Calculated properties

r2SCAN with HSE06 band edges run on Mg3N2 in Ia-3, Cu on Mg's site (remark: further charges may be stable) finished: spectral width of the emission at room temperature (h⁺ capture, initial q = -1) = 0.43 eV
r2SCAN with HSE06 band edges run on tetragonal strontium magnesium molybdate, La dopant on a Sr site (remark: further charges may be stable; Its formation energy is below zero at every Fermi level, so either the crystal takes up this defect in bulk, or a competing phase that would limit it isn't listed) finished: spectral width of the emission at room temperature (h⁺ capture, initial q = 0) = 0.60 eV
DFT-HSE06 run on HfSiO4 in I41/amd, Ti on Si's site finished: spectral width of the emission at room temperature (h⁺ capture, initial q = -1) = 0.80 eV
DFT-HSE06 run on zirconium silicate (ZrSiO4) in I4_1/amd, Si antisite on the Zr site finished: spectral width of the emission at room temperature (h⁺ capture, initial q = -1) = 0.90 eV